{"compound": "an O vacancy near the interface of amorphous SiO2 on β-Ga2O3(010)", "system": "3.1 Å into the amorphous SiO2 from interface 1, at a site bonded to 2 Si", "method": "HSE", "remark": "one site in one model; a metastable level; a nearby site is lower; a lower state of another sort isn't counted; this method missed its lab check", "ε(+2/+1) − E_VBM(β-Ga2O3) [eV]": 3.10, "transition level below conduction band of β-Ga2O3 (+2/+1) [eV]": 1.09, "Et − Ev (+2/+1), a-SiO2 [eV]": 3.51, "separation between the amorphous SiO2 conduction-band edge and the +2/+1 trap level, EC − Et [eV]": 3.97, "ε(+1/0) − E_VBM(β-Ga2O3) [eV]": 1.13, "transition level below conduction band of β-Ga2O3 (+1/0) [eV]": 3.06}